First-principles data

At the HSE06+D3(BJ) level, VClBr3 (space group Pmn2_1, #31) (at a pressure of 2 GPa) shows a volume per atom of 27 A^3/atom.

According to mBEEF, TiAu2 (space group I4/mmm) (+2.4% biaxial strain in the (100) plane, other dimensions held) has a total magnetic moment per atom of 0.2 Bohr magnetons per atom.

According to DFT (PBEsol), Hf3GeC (space group Cmcm, #63) (fixed Hf3SiC cell) (remark: without LO-TO splitting) has a top zone-centre optical mode of 648 cm⁻¹.

At the optB88-vdW level, SrCa2Te2Se (space group C2/m, #12) shows a hole conductivity effective mass (directional harmonic mean) of 0.369 m_e.

According to hybrid DFT (HSE06), Zn4SSe2Te (space group R3m, #160) has a volume per atom of 24 A^3/atom.

According to hybrid DFT (HSE06), NaPVO4 (space group I-4, #82) (fixed NaBVO4 cell) (remark: doubtful: the run may have ended in a false, metastable or unconverged electronic or spin state) has a calculated band gap of 0.0 eV.

At the DFT (r2SCAN) level, MnHgS2 (space group Pmc21) (remark: not the ground state) shows an E_f of -0.7 eV per atom.

At the WC level, Hf2RuPd (space group Fm-3m, #225) shows an E_f of -0.7 eV per atom.